First-principles data

DFT (r2SCAN) run on orthorhombic LiC in Immm finished: static relative permittivity = 6.1
DFT-LDA run on cubic CuAl₃ in Pm3̄m, (111) face, film 4.5 angstroms in thickness (remark: doubtful) finished: mean density of states in a window of roughly ±0.2 eV centred on EF = 0.666 states/eV per atom
DFT (r2SCAN) run on rhombohedral LiLa₂FeO₆ in R3̄ finished: a-axis lattice constant = 5.450 Å, c = 13.08 Å
DFT (r2SCAN) run on Bi2SeS2 in Pnma (remark: doubtful: the cell and its end members may not have kept one structure) finished: mixing energy relative to Bi₂Se₃ and Bi₂S₃ in the Pnma structure = 0.843 meV atom⁻¹
DFT (PBEsol) run on rhombohedral bismuth, (0001) face, film 15.5 angstroms in thickness finished: surface energy per unit area = 0.29 J/m² [expt.: Bi (phase not stated): mean surface energy 0.521 J/m² (512 K, in vacuum or argon)]
DFT (PBEsol) run on trigonal ordered Sn₀.₀₆₂₅Ge₀.₉₃₇₅ in P3m1, neutral Sn self-interstitial (Snᵢ), in the tin-rich limit, using a cell of 48 atoms finished: E_f = 2.21 eV
DFT (PBEsol) run on monoclinic Ru₂CuAl₆ in C2/m, (100) face, film 16.7 angstroms in thickness finished: mean density of states in a window of roughly ±0.2 eV centred on EF = 0.324 states/eV per atom
SevenNet-l3i5 (machine-learned potential) run on orthorhombic Ta₂NbSi₆ in C222, (001) face, film 6.6 angstroms in thickness finished: surface energy per unit area = 1.73 J/m²
DFT (PBE) run on rhombohedral Co₃Cu₃Al₂ in R3̄m, (101̄0) face, film 5.8 angstroms in thickness finished: theoretical bandgap = 0.00 eV
DFT (r2SCAN) run on tetragonal YCo₂Ge₂ in I4/mmm, neutral vacancy on the Y sublattice (V_Y), 25-atom simulation cell, with respect to the elemental phases (remark: doubtful: it includes the strain energy of another functional's geometry) finished: E_f = 4.07 eV
DFT-LDA run on rhombohedral YScAl₂O₆ in R3 finished: theoretical bandgap = 4.42 eV
PBE+D3(BJ) run on monoclinic ordered YCI₀.₅Br₀.₅ in Cm finished: mean layer spacing = 10.09 Å
DFT (r2SCAN) run on tetragonal InSi₂TaO₈ in I4̄m2 finished: theoretical largest Eg near the Fermi energy = 4.009 eV, theoretical highest occupied to lowest unoccupied eigenvalue gap = 4.009 eV
optB86b-vdW run on ordered CoI₀.₅Cl₁.₅, ultrathin sheet finished: theoretical bandgap = 0.00 eV
DFT (PBEsol) run on tetragonal ordered Sn₀.₅Si₀.₅O₂ in I4₁md finished: volume = 10.0 Å³/atom
optB86b-vdW run on hexagonal ordered Ge₁.₅Si₁.₅N₄ in P6̄, neutral antisite Ge on the Si sublattice (Ge_Si), 28 atoms per supercell finished: theoretical largest Eg near the Fermi energy = 3.232 eV, theoretical highest occupied to lowest unoccupied eigenvalue gap = 3.232 eV
DFT-LDA run on YTaC2 in R-3m, (11-20) surface, 4.9 Å film finished: average nearest-neighbor distance ⟨dNN⟩ = 2.187 Å, slab thickness between the outermost nuclei = 3.428 Å, closest atom–atom distance = 2.087 Å
DFT (PBEsol) run on monoclinic W₂MoSiGe₅ in C2, (001) face, film 6.7 angstroms in thickness finished: theoretical bandgap = 0.00 eV
HSEsol run on trigonal ordered ZnS₀.₅Se₀.₅ in P3m1, neutral antisite Se on the S sublattice (Se_S) (site 2 of 3), 48 atoms per supercell finished: theoretical largest Eg near the Fermi energy = 2.594 eV, theoretical highest occupied to lowest unoccupied eigenvalue gap = 2.594 eV
r2SCAN+D3(BJ) run on trigonal GeSSe in P3m1, ultrathin sheet, 2-layer-thick film finished: cleaving energy = 0.34 J/m²
DFT (PBEsol) run on monoclinic Al₂B₃P₅ in Cm, (010) face, film 5.1 angstroms in thickness (remark: doubtful: the gap is so narrow that the bands may be crossed or inverted) finished: theoretical lowest direct bandgap = 0.367 eV
DFT-LDA run on Cd2SeTe in P3m1, As substituting for Te, 1 in 9 finished: a-axis lattice constant = 4.339 Å, c = 7.188 Å, mean dopant-site bond length (CN = 4) = 2.536 Å, change in average atomic volume = -1.391 %
PET-OMAD-S (machine-learned potential) run on Se in C2, As substituting for Se (site 2 of 2), under +2% of biaxial strain in the (11-20) plane, 1 in 24 finished: substitution energy = 0.11 eV
DFT-LDA run on tetragonal ordered Sn₀.₁Si₀.₄Ge₀.₅ in I4̄m2 finished: theoretical highest occupied to lowest unoccupied eigenvalue gap = 0.152 eV, theoretical largest Eg near the Fermi energy = 0.240 eV